monoclinic Ag$_{5}$BiO$_{4}$ in P2$_{1}$/c, monoclinic
functional: r²SCAN
formation enthalpy: -0.4 eV per atom

orthorhombic CsPbNpCl$_{6}$ in Imma, orthorhombic
functional: r2SCAN+U
5p-projected electron count per Cs site in the occupied bands: 6.0
normalized first moment of the occupied Cs 5p projected density of states about the VBM: -8.86 eV
6s-projected electron count per Pb site in the occupied bands: 2.0
normalized first moment of the occupied Pb 6s projected density of states about the VBM: -7.04 eV
6p-projected electron count per Pb site in the occupied bands: 1.2
6d-projected electron count per Np site in the occupied bands: 1.6

tetragonal CaMg$_{6}$MnO$_{8}$ in P4/mmm, tetragonal
functional: r2SCAN+U
B/G: 1.39
compressional wave velocity: 8.94 km s⁻¹
sound velocity v$_{T}$ (shear mode): 5.42 km s⁻¹
mean sound speed: 5.99 km s⁻¹
Debye characteristic temperature: 822 K
minimal lattice thermal conductivity (k$_{min}$): 2.3 W/(m·K)

monoclinic Cu$_{3}$MoCl$_{9}$ in Cc, monoclinic
functional: r2SCAN+rVV10
Cu–Cl nearest-neighbor distance: 2.15 Å
Mo–Cl nearest-neighbor distance: 2.27 Å

tetragonal MgZr$_{2}$Al in P4/mmm, tetragonal
functional: r²SCAN
wavelength of the reflectance dip: 490 nm
minimum reflectance of the dip: 52 %

1T-VCl$_{2}$
functional: r2SCAN+U+rVV10
B/G: 1.75
compressional wave velocity: 3.78 km s⁻¹
sound velocity v$_{T}$ (shear mode): 2.15 km s⁻¹
mean sound speed: 2.39 km s⁻¹
Debye characteristic temperature: 256 K
minimal lattice thermal conductivity (k$_{min}$): 0.58 W/(m·K)

C4H6BCrF5N2 in C2/c
functional: r2SCAN+rVV10
effective mass of electrons: 5.10 mₑ

hexagonal Ta$_{2}$Fe$_{3}$Ir in P6$_{3}$/mmc, hexagonal
functional: r²SCAN
ε$_{2}$^inter(3 eV): 17
ε$_{2}$^inter(5 eV): 11

Sc6RuSb2 in P-62m
functional: r²SCAN
CIELAB lightness L*: 67
redness (a*): 2
CIELAB b*: -8
metric chroma C*$_{ab}$: 9

TiPd5Zn4 in P4/mmm
functional: r²SCAN
Ti 3d partial density of states at the Fermi level per eV per Ti atom: 1.32
Pd 4d partial density of states at the Fermi level per eV per Pd atom: 0.16
Zn 3d partial density of states at the Fermi level per eV per Zn atom: 0.007

Sr4AgAu3 in Pmm2
functional: r²SCAN
absorption cross section per unit volume of a small sphere in water from 400 to 700 nm: 38 μm²/μm³
absorption cross section per unit volume of a small sphere in water from 700 to 1350 nm: 8.3 μm²/μm³

orthorhombic NiRh$_{4}$Pt$_{5}$ in Pmmm, orthorhombic
functional: r²SCAN
max. atomic-sphere spin moment m$_{s}$: 1.01 μB

monoclinic Sr$_{3}$O$_{2}$I$_{2}$ in C2/m, monoclinic
functional: r2SCAN+rVV10
effective mass of electrons: 0.59 mₑ

orthorhombic TaW$_{2}$Mo in Immm, orthorhombic
functional: r²SCAN
R(450 nm): 52 %
R(550 nm): 54 %
R(633 nm): 57 %
R(650 nm): 58 %

orthorhombic La$_{2}$Rh$_{4}$IrB$_{4}$ in Fmmm, orthorhombic
functional: r²SCAN
DOS at E$_{F}$: 0.34 per eV per atom

cubic SrFe$_{4}$P$_{12}$ in Im$\bar{3}$, cubic
functional: r²SCAN
R(450 nm): 46 %
R(550 nm): 44 %
R(633 nm): 40 %
R(650 nm): 40 %

Mg14ZnIn in P4/mmm
functional: r²SCAN
bulk modulus B$_{0}$: 42 GPa

tetragonal CoNi$_{5}$ in P4/mmm, tetragonal
functional: r²SCAN
DOS at E$_{F}$: 1.05 per eV per atom

triclinic Ta$_{2}$OTe$_{4}$Br$_{10}$ in P$\bar{1}$, triclinic
functional: r2SCAN with spin–orbit coupling
VB spin splitting: 0.00 meV
linear-in-k valence-band spin-splitting parameter: 0.00 eV Å
conduction-band spin splitting: 0.00 meV
spin-splitting strength α in the conduction band: 0.00 eV Å

monoclinic Rb$_{2}$Ga$_{2}$Se$_{3}$ in C2/m, monoclinic
functional: r2SCAN+rVV10 shifted to the HSE06 gap
long-wavelength index of refraction: 2.34
high-frequency dielectric constant: 5.46
RI at 589 nm: 2.58
Δn(λ → ∞): 0.022
optical anisotropy Δn (589 nm): 0.191
photon energy hν at the 1 per micron onset of direct absorption: 2.09 eV

HfTaO3N in P21
functional: r²SCAN
dE_g/dP: -3.1 meV/GPa
theoretical band gap volume deformation potential: 0.73 eV
theoretical a$_{V}$ (lowest direct gap): 0.33 eV
inverse volume compressibility: 239 GPa

hexagonal WCo$_{5}$ in P$\bar{6}$2m, hexagonal
functional: r²SCAN
average interband contribution to Im(ε) in the 800–2500 nm range: 47

tetragonal Ga$_{2}$GeS in I$\bar{4}$2d, tetragonal
functional: r2SCAN shifted to the HSE06 gap
theoretical optical absorption onset relative to E$_{g}$: 0.12 eV
photon energy hν at the 10 per micron onset of direct absorption: 2.38 eV
α$_{direct}$ at λ = 589 nm: 4.0 per μm
ideal solar cell efficiency η (thickness L = 0.5 μm, direct absorption): 27.1 %

monoclinic Cs$_{3}$GaAs$_{2}$ in P2$_{1}$/c, monoclinic
functional: r2SCAN+rVV10 shifted to the HSE06 gap
long-wavelength index of refraction: 2.47
high-frequency dielectric constant: 6.13
RI at 589 nm: 3.01
Δn(λ → ∞): 0.450
optical anisotropy Δn (589 nm): 0.863
photon energy hν at the 1 per micron onset of direct absorption: 1.67 eV

Ba5Si2N6 in C2/c
functional: r2SCAN with spin–orbit coupling
VB spin splitting: 0.00 meV
linear-in-k valence-band spin-splitting parameter: 0.00 eV Å
conduction-band spin splitting: 0.00 meV
spin-splitting strength α in the conduction band: 0.00 eV Å

orthorhombic K$_{2}$InMoF$_{6}$ in Pmmn, orthorhombic
functional: r2SCAN+U
in-plane m$_{e}$*: 1.3 mₑ
electron DOS mass m$_{de}$: 2.8 mₑ
N$_{C}$ (300 K): 1.2e+20 cm⁻³
E(next same-spin CB) − E(lowest CB): 0.00 eV
energy separation to the opposite-spin conduction band minimum: 0.00 eV
hole effective mass m$_{h}$*: 7.9 mₑ

cubic TiW$_{3}$ in Fm$\bar{3}$m, cubic
functional: r²SCAN
Ti 3d partial density of states at the Fermi level per eV per Ti atom: 0.94
W 5d partial density of states at the Fermi level per eV per W atom: 0.56

trigonal PbPmInBr$_{6}$ in P$\bar{3}$1c, trigonal
functional: r2SCAN+rVV10
5p-projected electron count per In site in the occupied bands: 0.8
4p-projected electron count per Br site in the occupied bands: 5.4
normalized first moment of the occupied Br 4p projected density of states about the VBM: -2.40 eV

orthorhombic SrLa$_{3}$Al$_{2}$ in Pmc2$_{1}$, orthorhombic
functional: r²SCAN
average volume of strontium atoms by Bader partitioning: 22.3 Å^3
average volume of lanthanum atoms by Bader partitioning: 29.2 Å^3
average volume of aluminum atoms by Bader partitioning: 40.3 Å^3

orthorhombic RbMg$_{2}$Cl$_{5}$ in Cmcm, orthorhombic
functional: HSE06
theoretical min. direct gap: 6.13 eV
theoretical band gap with SOC: 6.10 eV

La2Te2S in Ibam
functional: r2SCAN+rVV10
m$_{h}$* along c: 0.20 mₑ
a-axis hole effective mass: 0.86 mₑ
hole effective mass along b: 1.2 mₑ

hexagonal Zr$_{5}$CuSb$_{3}$ in P6$_{3}$/mcm, hexagonal
functional: r²SCAN
ε$_{2}$^inter(3 eV): 13
ε$_{2}$^inter(5 eV): 13